Simulation summary

* monoclinic GaAl₂Cr₆C₃ (C2/m, #12): HSE (remark: doubtful) energy of mixing ΔE_mix (reference states: Cr₂AlC and Cr₂GaC, both in space group R-3m) 1.633 meV/atom